First-principles data

According to r²SCAN, LaMgAg2 (space group Fm-3m) has a reflectance at a wavelength of 450 nm of 48 %, a reflectance at a wavelength of 550 nm of 58 %, a reflectance at a wavelength of 633 nm of 62 % and a reflectance at a wavelength of 650 nm of 62 %.
At the r²SCAN level, La$_2$Rh$_4$GaSi$_3$ (space group P$\bar{4}$m2, No. 115) shows a reflectance at a wavelength of 450 nm of 44 %, a reflectance at a wavelength of 550 nm of 45 %, a reflectance at a wavelength of 633 nm of 52 % and a reflectance at a wavelength of 650 nm of 53 %.